t-HfO<sub>2</sub>; revPBE (remark: doubtful: it includes the strain energy of another functional's geometry); energy relative to the P21/c structure 61.21 meV/atom
bridgmanite (MgSiO<sub>3</sub>); DFT (PBE); energy relative to the P21/c structure 212.7 meV/atom
Ag<sub>2</sub>Te (Cmce); MACE-MPA-0 (machine-learned potential); energy relative to the P21/c structure 36.15 meV/atom
TiVO<sub>4</sub> (I-4m2), starting structure Pmn2_1; vdW-DF-C09 (remark: doubtful: it includes the strain energy of another functional's geometry); energy relative to the P21/c structure 44.10 meV/atom
ZrSe<sub>2</sub> (P4<sub>2</sub>/nmc); rVV10; energy relative to the P21/c structure 158.8 meV/atom
polar orthorhombic ZrO<sub>2</sub>; DFT (PBE) (remark: doubtful: it includes the strain energy of another functional's geometry); energy relative to the P21/c structure 24.43 meV/atom
ZnGeN<sub>2</sub> (P3m1); DFT (LDA); energy relative to the P21/c structure 125.9 meV/atom
RbH<sub>2</sub>PO<sub>4</sub> (I-42d); DFT (PBE); energy relative to the P21/c structure 3.18 meV/atom
ordered Hf<sub>0.5</sub>Zr<sub>0.5</sub>O<sub>2</sub> (I4<sub>1</sub>/a); SevenNet-l3i5 (machine-learned potential); energy relative to the P21/c structure 9.66 meV/atom
trigonal Se; PET-OMat-S+D3(BJ) (machine-learned potential); energy relative to the P21/c structure -62.56 meV/atom
TiO<sub>2</sub>-II (Pbcn); DFT (PBEsol); energy relative to the P21/c structure -11.12 meV/atom
Ca<sub>2</sub>GeO<sub>4</sub> (P6<sub>3</sub>mc); DFT (PBEsol); energy relative to the P21/c structure 268.7 meV/atom
Pb2SnTiO6 (R3m); MACE-MPA-0 (machine-learned potential); energy relative to the P21/c structure 2.72 meV/atom